Computed values

Compound  Symmetry  Theory  Result
Ti3InN  Cmcm  DFT (r2SCAN)  Ti 3d projected DOS at the Fermi level (states/eV per Ti atom) 0.98; In 5s projected DOS at the Fermi level (states/eV per In atom) 0.019; In 5p projected DOS at the Fermi level (states/eV per In atom) 0.17; N 2p projected DOS at the Fermi level (states/eV per N atom) 0.032
ScZrNiCu  Amm2  DFT (r2SCAN)  Sc 3d projected DOS at the Fermi level (states/eV per Sc atom) 0.81; Zr 4d projected DOS at the Fermi level (states/eV per Zr atom) 1.10; Ni 3d projected DOS at the Fermi level (states/eV per Ni atom) 0.26; Cu 3d projected DOS at the Fermi level (states/eV per Cu atom) 0.066
LaPd$_3$Ga$_4$  P4/mmm  DFT (r2SCAN)  La 5d projected DOS at the Fermi level (states/eV per La atom) 0.82; La 4f projected DOS at the Fermi level (states/eV per La atom) 0.10; Pd 4d projected DOS at the Fermi level (states/eV per Pd atom) 0.22; Ga 4s projected DOS at the Fermi level (states/eV per Ga atom) 0.062; Ga 4p projected DOS at the Fermi level (states/eV per Ga atom) 0.42
YCo$_2$Ga$_3$  Cmcm  DFT (r2SCAN)  Y 4d projected DOS at the Fermi level (states/eV per Y atom) 0.50; Co 3d projected DOS at the Fermi level (states/eV per Co atom) 0.91; Ga 4s projected DOS at the Fermi level (states/eV per Ga atom) 0.020; Ga 4p projected DOS at the Fermi level (states/eV per Ga atom) 0.20
RbRuOsO₆  Imma  DFT (r2SCAN)  Ru 4d projected DOS at the Fermi level (states/eV per Ru atom) 0.34; Os 5d projected DOS at the Fermi level (states/eV per Os atom) 0.62; O 2p projected DOS at the Fermi level (states/eV per O atom) 0.15
Y$_2$Ag$_7$Al$_3$  P2/m  DFT (r2SCAN)  Y 4d projected DOS at the Fermi level (states/eV per Y atom) 0.87; Ag 4d projected DOS at the Fermi level (states/eV per Ag atom) 0.052; Al 3p projected DOS at the Fermi level (states/eV per Al atom) 0.41
La3Ag7Si4  C2/m  DFT (r2SCAN)  La 5d projected DOS at the Fermi level (states/eV per La atom) 0.55; La 4f projected DOS at the Fermi level (states/eV per La atom) 0.069; Ag 4d projected DOS at the Fermi level (states/eV per Ag atom) 0.052; Si 3p projected DOS at the Fermi level (states/eV per Si atom) 0.34
Na$_4$Np$_3$ZrS$_8$  R$\bar{3}$m  DFT (r2SCAN)  Np 6d projected DOS at the Fermi level (states/eV per Np atom) 0.20; Np 5f projected DOS at the Fermi level (states/eV per Np atom) 0.16; Zr 4d projected DOS at the Fermi level (states/eV per Zr atom) 1.09; S 3p projected DOS at the Fermi level (states/eV per S atom) 0.044
Hf$_3$MnRu$_4$  P4/mmm  DFT (r2SCAN)  Hf 5d projected DOS at the Fermi level (states/eV per Hf atom) 0.24; Mn 3d projected DOS at the Fermi level (states/eV per Mn atom) 0.39; Ru 4d projected DOS at the Fermi level (states/eV per Ru atom) 0.42
Nb$_2$VSb  P4$_2$/mmc  DFT (r2SCAN)  Nb 4d projected DOS at the Fermi level (states/eV per Nb atom) 0.47; V 3d projected DOS at the Fermi level (states/eV per V atom) 0.69; Sb 5s projected DOS at the Fermi level (states/eV per Sb atom) 0.010; Sb 5p projected DOS at the Fermi level (states/eV per Sb atom) 0.040
La$_2$Ir$_4$Ge$_3$P  P$\bar{4}$m2  DFT (r2SCAN)  La 5d projected DOS at the Fermi level (states/eV per La atom) 0.49; La 4f projected DOS at the Fermi level (states/eV per La atom) 0.058; Ir 5d projected DOS at the Fermi level (states/eV per Ir atom) 0.28; Ge 4s projected DOS at the Fermi level (states/eV per Ge atom) 0.027; Ge 4p projected DOS at the Fermi level (states/eV per Ge atom) 0.30; P 3p projected DOS at the Fermi level (states/eV per P atom) 0.12
Hf$_2$WIn  P4/mmm  DFT (r2SCAN)  Hf 5d projected DOS at the Fermi level (states/eV per Hf atom) 0.46; W 5d projected DOS at the Fermi level (states/eV per W atom) 0.59; In 5s projected DOS at the Fermi level (states/eV per In atom) 0.007; In 5p projected DOS at the Fermi level (states/eV per In atom) 0.24
Pt3SnSb5  P2/m  DFT (r2SCAN)  Pt 5d projected DOS at the Fermi level (states/eV per Pt atom) 0.076; Sn 5s projected DOS at the Fermi level (states/eV per Sn atom) 0.020; Sn 5p projected DOS at the Fermi level (states/eV per Sn atom) 0.22; Sb 5s projected DOS at the Fermi level (states/eV per Sb atom) 0.024; Sb 5p projected DOS at the Fermi level (states/eV per Sb atom) 0.25
NbFe$_8$Al$_3$  P3m1  DFT (r2SCAN)  Nb 4d projected DOS at the Fermi level (states/eV per Nb atom) 0.62; Fe 3d projected DOS at the Fermi level (states/eV per Fe atom) 0.58; Al 3p projected DOS at the Fermi level (states/eV per Al atom) 0.22
LaRuGa$_6$  P4/mmm  DFT (r2SCAN)  La 5d projected DOS at the Fermi level (states/eV per La atom) 0.41; La 4f projected DOS at the Fermi level (states/eV per La atom) 0.14; Ru 4d projected DOS at the Fermi level (states/eV per Ru atom) 0.91; Ga 4s projected DOS at the Fermi level (states/eV per Ga atom) 0.028; Ga 4p projected DOS at the Fermi level (states/eV per Ga atom) 0.26
Ba$_2$RhPt$_3$Sn$_4$  P$\bar{4}$m2  DFT (r2SCAN)  Ba 5d projected DOS at the Fermi level (states/eV per Ba atom) 0.49; Rh 4d projected DOS at the Fermi level (states/eV per Rh atom) 0.81; Pt 5d projected DOS at the Fermi level (states/eV per Pt atom) 0.29; Sn 5s projected DOS at the Fermi level (states/eV per Sn atom) 0.050; Sn 5p projected DOS at the Fermi level (states/eV per Sn atom) 0.51
Sr$_2$EuSe$_3$  P$\bar{3}$m1  r²SCAN+rVV10  Sr 4d projected DOS at the Fermi level (states/eV per Sr atom) 0.004; Eu 5d projected DOS at the Fermi level (states/eV per Eu atom) 0.007; Eu 4f projected DOS at the Fermi level (states/eV per Eu atom) 0.66; Se 4p projected DOS at the Fermi level (states/eV per Se atom) 0.004
Tm$_3$Ru$_4$Ge$_{13}$  Pm$\bar{3}$n  DFT (r2SCAN)  Tm 5d projected DOS at the Fermi level (states/eV per Tm atom) 0.27; Ru 4d projected DOS at the Fermi level (states/eV per Ru atom) 0.39; Ge 4s projected DOS at the Fermi level (states/eV per Ge atom) 0.029; Ge 4p projected DOS at the Fermi level (states/eV per Ge atom) 0.25
CaZnF5  C2/c  DFT (r2SCAN)  Ca 3d projected DOS at the Fermi level (states/eV per Ca atom) 0.026; Zn 3d projected DOS at the Fermi level (states/eV per Zn atom) 0.44; F 2p projected DOS at the Fermi level (states/eV per F atom) 0.23
AuAsO3  C2/m  DFT (r2SCAN)  Au 5d projected DOS at the Fermi level (states/eV per Au atom) 0.076; As 4s projected DOS at the Fermi level (states/eV per As atom) 0.008; As 4p projected DOS at the Fermi level (states/eV per As atom) 0.001; O 2p projected DOS at the Fermi level (states/eV per O atom) 0.012
Ba2Zn3InGe4  P-4m2  DFT (r2SCAN)  Ba 5d projected DOS at the Fermi level (states/eV per Ba atom) 0.14; Zn 3d projected DOS at the Fermi level (states/eV per Zn atom) 0.010; In 5s projected DOS at the Fermi level (states/eV per In atom) 0.096; In 5p projected DOS at the Fermi level (states/eV per In atom) 0.080; Ge 4s projected DOS at the Fermi level (states/eV per Ge atom) 0.029; Ge 4p projected DOS at the Fermi level (states/eV per Ge atom) 0.31
Mg5Ag4In  P4/mmm  DFT (r2SCAN)  Ag 4d projected DOS at the Fermi level (states/eV per Ag atom) 0.025; In 5s projected DOS at the Fermi level (states/eV per In atom) 0.13; In 5p projected DOS at the Fermi level (states/eV per In atom) 0.38
Ag$_2$ZrIn  Fm$\bar{3}$m  DFT (r2SCAN)  Ag 4d projected DOS at the Fermi level (states/eV per Ag atom) 0.052; Zr 4d projected DOS at the Fermi level (states/eV per Zr atom) 0.95; In 5s projected DOS at the Fermi level (states/eV per In atom) 0.012; In 5p projected DOS at the Fermi level (states/eV per In atom) 0.20
ZrWSi  Pnma  DFT (r2SCAN)  Zr 4d projected DOS at the Fermi level (states/eV per Zr atom) 0.47; W 5d projected DOS at the Fermi level (states/eV per W atom) 0.48; Si 3p projected DOS at the Fermi level (states/eV per Si atom) 0.078
YMgB  Cmcm  DFT (r2SCAN)  Y 4d projected DOS at the Fermi level (states/eV per Y atom) 0.88; B 2p projected DOS at the Fermi level (states/eV per B atom) 0.27
CaNi$_2$Al$_8$  Pbam  DFT (r2SCAN)  Ca 3d projected DOS at the Fermi level (states/eV per Ca atom) 0.31; Ni 3d projected DOS at the Fermi level (states/eV per Ni atom) 0.29; Al 3p projected DOS at the Fermi level (states/eV per Al atom) 0.20
V2Ni3  Cmcm  DFT (r2SCAN)  V 3d projected DOS at the Fermi level (states/eV per V atom) 0.78; Ni 3d projected DOS at the Fermi level (states/eV per Ni atom) 0.51
BaSr$_3$Ni  Pm$\bar{3}$m  DFT (r2SCAN)  Ba 5d projected DOS at the Fermi level (states/eV per Ba atom) 0.88; Sr 4d projected DOS at the Fermi level (states/eV per Sr atom) 0.52; Ni 3d projected DOS at the Fermi level (states/eV per Ni atom) 0.25
SrCu$_9$Al$_4$  I4/mcm  DFT (r2SCAN)  Sr 4d projected DOS at the Fermi level (states/eV per Sr atom) 0.61; Cu 3d projected DOS at the Fermi level (states/eV per Cu atom) 0.12; Al 3p projected DOS at the Fermi level (states/eV per Al atom) 0.67
Ca$_3$HfZr$_2$As$_6$  C2/m  DFT (r2SCAN)  Ca 3d projected DOS at the Fermi level (states/eV per Ca atom) 0.074; Hf 5d projected DOS at the Fermi level (states/eV per Hf atom) 0.15; Zr 4d projected DOS at the Fermi level (states/eV per Zr atom) 0.20; As 4s projected DOS at the Fermi level (states/eV per As atom) 0.001; As 4p projected DOS at the Fermi level (states/eV per As atom) 0.093
Y$_4$As$_2$PSe  P2/m  DFT (r2SCAN)  Y 4d projected DOS at the Fermi level (states/eV per Y atom) 0.33; As 4s projected DOS at the Fermi level (states/eV per As atom) 0.002; As 4p projected DOS at the Fermi level (states/eV per As atom) 0.063; P 3p projected DOS at the Fermi level (states/eV per P atom) 0.060; Se 4p projected DOS at the Fermi level (states/eV per Se atom) 0.048
Pd$_5$Al$_6$  Immm  DFT (r2SCAN)  Pd 4d projected DOS at the Fermi level (states/eV per Pd atom) 0.20; Al 3p projected DOS at the Fermi level (states/eV per Al atom) 0.30